{"formula": "Cs2NaLiTeSe", "sg": "I212121", "xc": "HSE06", "remark": "doubtful: it includes the strain energy of another functional's geometry", "ΔE_mix vs. P-4m2 Cs2NaLiTe2 and P-4m2 Cs2NaLiSe2 [meV per atom]": 10.20}